Formula  Symmetry  System  experiment  Theory  Remark  Result
hexagonal SiC  P-6m2, No. 187  two-dimensional structure, 4 layers  SiC (cubic, F-43m): ionisation energy = 7 eV (photoemission threshold)  rev-vdW-DF2  doubtful  ionisation energy 5.36 eV
Cu2O  Pn-3m  -  a = 4.26 Å (cubic), density = 6 g/cm³ (cubic)  r²SCAN  -  unit-cell edge length a 4.256 Å; calculated density 6.162 g/cm3; avg. NN distance r_NN 1.843 Å; shortest nearest-neighbor distance 1.843 Å